sodium orthotantalate (Na3TaO4) (space group C2/m) by r2SCAN (remark: without LO-TO splitting) -> maximum zone-center phonon frequency (no LO-TO splitting) 807 cm⁻¹
SrMg2Se3 (space group Cmc21) by r2SCAN (remark: without LO-TO splitting) -> maximum zone-center phonon frequency (no LO-TO splitting) 294 cm⁻¹